Computed values

1. trigonal ordered Hf$_{0.75}$Ti$_{0.25}$S$_{2}$ [P$\bar{3}$m1], freestanding sheet, 2 layers thick: HSE06 ionization potential 6.72 eV
2. 1T-SnSSe, freestanding sheet, 3 layers thick: PBE+D3 (remark: doubtful) ionization potential 5.66 eV
3. CuPt-ordered Ga2PAs [R3m], (11-20) surface, 8.0 Å film: HSE06@PBE ionization potential 5.36 eV
4. monoclinic In1 S2 Se2 Ta1 [Pm], freestanding sheet, layer number N = 1: HSE06@PBE (remark: doubtful) ionization potential 6.01 eV